{"compound": "non-crystalline In–Ga–Zn oxide with [In]:[Ga]:[Zn] = 5:1:3", "system": "O atom (bonded to 2 In and 2 Zn; 3.77 Å from the defect) at interstitial H (charge -1; as H on metal; nearest metals Zn at 1.7 Å, In at 2.0 Å, In at 3.0 Å, Zn at 3.1 Å and In at 3.5 Å)", "method": "LAK on r2SCAN geometries", "remark": "such values missed their lab check; a learned potential made the glass; usually not the lowest form at this charge", "¹⁷O QCC (C_Q) [MHz]": 1.76}
{"compound": "amorphous Ta2O5 surface bearing 4.7 OH groups per nm²", "system": "reaction C4H9S* + H2O → BuSH + OH* at a full inhibitor layer of butanethiol (bound by BuSH + OH* → C4H9S* + H2O; 3.1 per nm²), 1.27 nm² periodic slab model", "method": "optB88-vdW//r2SCAN+rVV10", "remark": "r2SCAN+rVV10 missed its lab check on layers' densities and losses; one patch of a glass that a learned potential made; the slab has a lower form", "barrier height measured from the adsorbed state [eV]": 0.57, "E_TS − E(separated reactants) [eV]": -0.25, "reaction energy from the separated reactants to the adsorbed products [eV]": -0.74, "reaction energy to the fully separated products, referenced to the separated reactants [eV]": 0.24, "E_des of the gaseous product [eV]": 0.98}
{"compound": "a-Si2N2O (NH2: 1.7 nm⁻², OH: 3.4 nm⁻², NH: 3.4 nm⁻²)", "system": "reaction N-H* + Ru(EtCp)2 → N-Ru(EtCp)* + EtCpH (Ru(EtCp)2 = bis(ethylcyclopentadienyl)ruthenium), surface cell area 1.18 nm², p = 10 Pa", "method": "transition-state theory on r2SCAN+rVV10", "remark": "this method missed its lab check on sticking probabilities; an upper limit; its edge-sharing tetrahedra may be unusually reactive; one patch of a glass that a learned potential made; the slab has a lower form; with estimated vibrations", "log10(r_net / s⁻¹) per site at 150 °C, competing reactions neglected": -19.7, "log10(r_net / s⁻¹) per site at 250 °C, competing reactions neglected": -15.1, "log10(r_net / s⁻¹) per site at 350 °C, competing reactions neglected": -12.0, "log10(r_net / s⁻¹) per site at 450 °C, competing reactions neglected": -10.2}
{"compound": "InGaZnO4", "space_group": "P2/m", "system": "interstitial N, Ga and Zn ordered in rows, charge +2, spin 1/2, about Cs symmetry, nucleus: N with 2 O at 1.33 to 1.36 Å and 1 In at 2.20 Å, part of the defect and with the most spin", "method": "PBEsol on HSE06 geometries", "¹⁴N isotropic hyperfine coupling constant [MHz]": 27.4, "nitrogen-14 anisotropic hyperfine parameter (A∥ − a)/2 [MHz]": 37.5, "¹⁴N NQCC [MHz]": 5.13, "spin density integrated over the atom's Voronoi cell [electrons]": 0.612}
{"compound": "gaseous GeHMeCl", "system": "name: chlorohydrido(methyl)germanium", "method": "ωB97X-D3(BJ)", "Hirshfeld spin population on the methyl ligand": 0.11, "Cl Hirshfeld spin population": 0.10}
{"compound": "gas-phase reaction Al(CH3)3 + SiH(OSiH3)3 → AlH(CH3)2 + Si(CH3)(OSiH3)3", "system": "second reactant: a molecular model of a hydride; surface modeled: silica", "method": "PW6B95-D3(BJ)//ωB97X-D3(BJ)", "remark": "not checked against measurements", "heat of reaction ΔH at 298 K [kJ/mol]": -14.1}
{"compound": "θ-Al2O3", "system": "diffusion of O-site F via O vacancies, path: the lowest for long-range travel along one line, charge +3", "method": "DFT (PBEsol)", "remark": "the pair may not be bound; a rival form or path lies close; not checked against measurements", "minimum eigenvalue of ΔP_ij = P_ij(saddle) − ⟨P_ij(ground state)⟩, averaged over orientations, P being the elastic dipole tensor (positive for expansion) [eV]": -8.0, "ΔP_2 (ΔP_1 ≤ ΔP_2 ≤ ΔP_3), principal values of the saddle-point elastic dipole minus the orientation-averaged ground-state dipole, positive = expansive [eV]": 5.9, "maximum eigenvalue of the elastic dipole difference P_saddle − ⟨P_gs⟩, with ⟨ ⟩ the average over orientations (positive = expansive) [eV]": 11.1}
{"compound": "LuNi4Sn", "space_group": "F-43m, no. 216", "system": "r2SCAN-relaxed structure", "method": "HSE06 hybrid DFT", "⟨v_F⟩ [×10⁵ m/s]": 4.57}
{"compound": "the gas-phase abstraction TaBr5 + SiH3 → TaBr4 + SiH3Br", "method": "CCSD(T)//ωB97X-D3(BJ)", "remark": "the same calculation in ωB97M-V missed its lab check on transition metals' reaction enthalpies; strong spin-orbit coupling is left out", "heat of reaction ΔH at 298 K [kJ/mol]": -110.7}
{"compound": "the reaction Mo(OH)Cl* → MoCl* + OH* on Mo/N-terminated β-Mo2N(001)", "method": "harmonic transition-state theory on RPBE//rev-vdW-DF2", "200 °C forward rate constant, log10(k/s⁻¹)": 4.7, "300 °C forward rate constant, log10(k/s⁻¹)": 6.3, "400 °C forward rate constant, log10(k/s⁻¹)": 7.5, "common logarithm of the rate constant of the back reaction in s⁻¹ per site, at 300 °C and unit coverages": 10.4}
{"compound": "TiN(111), with a full layer of NH in the places of the next N", "system": "reaction N-H* + TiCl4 → N-TiCl3* + HCl (first ligand exchange), 0.93 nm² cell", "method": "RPBE//r2SCAN+rVV10", "remark": "not checked against measurements", "adsorption energy prior to reaction, negative for binding [eV]": -0.28, "reaction energy with both reactants and products at infinite separation [eV]": 0.56, "E(separated products, best site found) − E(separated reactants) [eV]": 0.37, "pre-desorption reaction energy, from separated reactants to adsorbed products [eV]": 0.52, "desorption energy of the gas-phase product [eV]": 0.04}
{"compound": "cubic BAs", "space_group": "F-43m", "system": "interstitial H, charge -1, no free-carrier scattering", "method": "PBEsol (partly with r2SCAN force constants) + T-matrix and Boltzmann transport", "remark": "the same calculation in r2SCAN missed its lab check on dopants that give free carriers; from a small supercell, whose images affect the defect strongly", "critical defect concentration for a 10% drop in κ_L at 300 K [cm^-3]": 1e+18, "critical defect concentration for a 50% drop in κ_L at 300 K [cm^-3]": 1.1e+19}
{"compound": "a free-standing (101) film of 4 cation layers cut from polar orthorhombic (Pca21) ZrO2", "system": "polar axis c, with 1 × (F⁻ added on the positive face and O replaced by F on the negative face) per 37 Å² cell", "method": "r2SCAN+rVV10", "remark": "not checked against measurements", "mean bond length of F bound to 1 cation (at the polarization's positive face) [Å]": 1.94, "mean Bader charge of F bound to 1 cation (at the polarization's positive face) [e]": -0.73, "⟨d_M–O⟩ for μ_2-O at the positive polar surface [Å]": 2.01, "average q_Bader of O bound to 2 cations (P+ face) [e]": -1.27, "⟨d_M–O⟩ for μ_3-O at the positive polar surface [Å]": 2.13, "average q_Bader of O bound to 3 cations (P+ face) [e]": -1.32}
{"compound": "β-Ga2O3", "system": "Mg_Ga, on Ga bonded to 6 O at 2.00 Å on average, magnetization 2 μB per cell at charge +1 and 1 μB per cell at charge 0, not the lowest-energy form at charge 0", "method": "HISS", "remark": "the carrier changes its orbital on the way; from an extrapolated curve; such barriers missed their lab check, and real ones can be far lower", "classical electron trapping barrier from configuration-coordinate potential energy curves, defect charge +1 before capture [eV]": 1.26}
{"compound": "Co(CH2CHCH2)(CO)* dissociation into Co(CO)* and CH2CHCH2* on Co(0001)", "method": "RPBE//rev-vdW-DF2", "remark": "this method puts whole depositions too far uphill", "surface reaction energy ΔE, each adsorbate in its own cell [eV]": 0.19}
{"compound": "LuZn2", "space_group": "Imma, no. 74", "system": "relaxed using the r2SCAN functional, a the shortest axis and c the longest", "method": "LAK", "⟨v_F⟩ [×10⁵ m/s]": 6.63}